{"formula": "YTi2Pd8", "sg": "C2/m", "xc": "r²SCAN", "states at the Fermi level per eV per atom of its element (Y 4d)": 0.51, "states at the Fermi level per eV per atom of its element (Ti 3d)": 1.17, "states at the Fermi level per eV per atom of its element (Pd 4d)": 0.21}
{"formula": "Zr2FeSi2", "sg": "Immm", "xc": "r²SCAN", "states at the Fermi level per eV per atom of its element (Zr 4d)": 0.61, "states at the Fermi level per eV per atom of its element (Fe 3d)": 0.98, "states at the Fermi level per eV per atom of its element (Si 3p)": 0.11}
{"formula": "Ce2Ni5B4", "sg": "C2/m", "xc": "r²SCAN", "states at the Fermi level per eV per atom of its element (Ce 5d)": 0.41, "states at the Fermi level per eV per atom of its element (Ce 4f)": 1.66, "states at the Fermi level per eV per atom of its element (Ni 3d)": 0.45, "states at the Fermi level per eV per atom of its element (B 2p)": 0.18}
{"formula": "Ca3ZnAl4", "sg": "Pmmn", "xc": "r²SCAN", "states at the Fermi level per eV per atom of its element (Ca 3d)": 0.25, "states at the Fermi level per eV per atom of its element (Zn 3d)": 0.006, "states at the Fermi level per eV per atom of its element (Al 3p)": 0.21}
{"formula": "MgV5Ru6", "sg": "Immm", "xc": "r²SCAN", "states at the Fermi level per eV per atom of its element (V 3d)": 1.26, "states at the Fermi level per eV per atom of its element (Ru 4d)": 0.41}
{"formula": "Ca8In2Bi", "sg": "C2/m", "xc": "r²SCAN", "states at the Fermi level per eV per atom of its element (Ca 3d)": 0.48, "states at the Fermi level per eV per atom of its element (In 5s)": 0.026, "states at the Fermi level per eV per atom of its element (In 5p)": 0.24, "states at the Fermi level per eV per atom of its element (Bi 6s)": 0.025, "states at the Fermi level per eV per atom of its element (Bi 6p)": 0.13}
{"formula": "Ca2PdPt2", "sg": "Immm", "xc": "r²SCAN", "states at the Fermi level per eV per atom of its element (Ca 3d)": 0.16, "states at the Fermi level per eV per atom of its element (Pd 4d)": 0.37, "states at the Fermi level per eV per atom of its element (Pt 5d)": 0.31}
{"formula": "YZr3Zn8", "sg": "P3m1", "xc": "r²SCAN", "states at the Fermi level per eV per atom of its element (Y 4d)": 0.99, "states at the Fermi level per eV per atom of its element (Zr 4d)": 1.09, "states at the Fermi level per eV per atom of its element (Zn 3d)": 0.014}